We ran r2SCAN+rVV10 on RuO4 on 1 ML fcc-site H preadsorbed on Ru(0001) (molecular adsorption, coverage 0.99 nm⁻²) (remark: not checked against measurements; at best metastable, as a reacted form is lower in r2SCAN+rVV10) and found that its adsorption energy (negative if bound) is -0.81 eV.
When MoO2Br2 adsorbed on Mo(110) precovered with 7.1 CH3 per nm² (1.12 nm² cell) is calculated with r2SCAN+rVV10//rev-vdW-DF2 (remark: the same calculation in rev-vdW-DF2 missed its lab check on clean surfaces), the adsorption energy E_ads (negative = bound) is -3.74 eV.